DFT results

| compound | theory | base-10 logarithm of the forward reaction rate constant in s⁻¹ at 200 °C | base-10 logarithm of the forward reaction rate constant in s⁻¹ at 300 °C | base-10 logarithm of the forward reaction rate constant in s⁻¹ at 400 °C | lg(k_rev/s⁻¹) at 300 °C, site-normalised, unit coverages |
|---|---|---|---|---|---|
| CH₂OH* dissociation to HCHO* + H* at the (111) surface of molybdenum | harmonic transition-state theory on RPBE//rev-vdW-DF2 | 9.5 | 10.1 | 10.6 | 1.3 |